DFT results

SiCl2 on Si-precovered (8.8 nm⁻²), Si-terminated C54-TiSi2(111) (simulation cell of 1.36 nm² in the surface plane) was studied in rev-vdW-DF2, where its shortest bond from adsorbate Si to surface Si equals 2.31 Å and its Cl-Si bond length within the adsorbate equals 2.07 Å.
Within PBEsol + Boltzmann transport with a constant mean free path, NaAu2 (Fd-3m, #227) (r²SCAN geometry) (remark: the same calculation in r2SCAN missed its lab check) is found to have an apparent carrier density from the size of the mean Hall coefficient at 295 K of 3.76 ×10²² cm⁻³ and a Hall mobility at 295 K per nm of mean free path of 1.07 cm²/(V s).
Within PBE0-D3(BJ), the gas-phase reaction WOCl4 + H2 → W(O)HCl3 + HCl (remark: not checked against measurements) is found to have a reaction enthalpy at 298 K of 63.8 kJ/mol and a reaction entropy at 298 K and 1 bar of 42 J/(mol K).
CH3C(CH2)OH adsorbed on Cu(111) was studied in detailed balance with unit sticking on rev-vdW-DF2 (remark: this method missed its lab check on binding energies), where its log10 of the desorption rate constant in s⁻¹ (200 °C) equals 10.3, its log10 of the desorption rate constant in s⁻¹ (300 °C) equals 11.3 and its log10 of the desorption rate constant in s⁻¹ (400 °C) equals 11.9.
The vacancy complexed with substitutional Cu (VIr–CuIr) in fcc Ir (Fm-3m, #225) (at the lowest point of the migration energy curve) was studied in GGA-PBEsol (remark: a rival form or path lies close; this method missed its lab check), where its relaxation volume equals -6.8 Å³.
The reaction CH3* + H* → CH4(g) (recombinative desorption) at two bonded surface atoms (Ga-CH3 and N-H) on biaxially strained GaN(10-10) (−3.0% in plane, otherwise clean) (1.24 nm² slab cell) was studied in RPBE//r2SCAN+rVV10 (remark: r2SCAN+rVV10 missed its lab check on barriers), where its activation barrier equals 2.43 eV and its reverse barrier (from the adsorbed products) equals 1.15 eV.
Within ωB97M-V//ωB97X-D3(BJ), the gas-phase dissociative ionization e⁻ + Mg(thd)2 → Mg(thd) + thd⁺ (rearranged) + 2 e⁻ (thd: 2,2,6,6-tetramethyl-3,5-heptanedionato) (remark: not checked against measurements) is found to have a thermochemical threshold energy at 0 K of 11.65 eV.
Within optB88-vdW//rev-vdW-DF2, the reaction CH3C(CH)O* → CH3CCH* + O* on N/Ti-terminated TiN(100) (remark: the same calculation in rev-vdW-DF2 missed its lab check) is found to have an activation barrier from the adsorbed reactant of 1.49 eV.
Migration of the Cl interstitial in zinc-blende InP (path: the lowest for long-range travel, charge +1) was studied in HSE06 hybrid DFT, where its migration barrier equals 1.27 eV.
gaseous AlCl(OtBu) (name: (tert-butoxo)chloroaluminium) was studied in ωB97M-V//ωB97X-D3(BJ), where its change in the cation's energy on relaxing from the neutral's geometry (the cation is rearranged) equals -1.36 eV and its change in the anion's energy on relaxing from the neutral's geometry equals -0.53 eV.
The initial uptake of HfCl4 after the inhibitor pyridine (100 Pa; a full layer wherever it stays) on clean Cu(111) vs. SiOCH modelled as methylated a-SiO2 with 2.8 Si-CH3/nm² and 1.4 OH/nm² (precursor supplied at 10 Pa) was studied in transition-state theory on optB88-vdW//r2SCAN+rVV10 (no better than guessing on published processes) (remark: r2SCAN+rVV10 missed its lab check on sticking probabilities; first steps on ideal surfaces, not a film's selectivity; one patch of a glass that a learned potential made; the limits are for a further step that takes 1 s or no time; the slab may have a lower form; this approach missed its lab check on selectivity; uptake on Cu(111) is rough), where its lower limit of log10 of the uptake rate on Cu(111) over that on SiOCH (150 °C) equals -8.0, its lower limit of log10 of the uptake rate on Cu(111) over that on SiOCH (250 °C) equals -9.0, its lower limit of log10 of the uptake rate on Cu(111) over that on SiOCH (350 °C) equals -9.5, its upper limit of log10 of the uptake rate on Cu(111) over that on SiOCH (150 °C) equals 0.1, its upper limit of log10 of the uptake rate on Cu(111) over that on SiOCH (250 °C) equals 0.5 and its upper limit of log10 of the uptake rate on Cu(111) over that on SiOCH (350 °C) equals 1.0.
Within CCSD(T)//ωB97X-D3(BJ), dissociative electron attachment to gas-phase TiCl(NH3) yielding Cl⁻ and Ti(NH3) (remark: not checked against measurements; a ground state's spin is unsure) is found to have a thermochemical threshold energy at 0 K of 1.15 eV.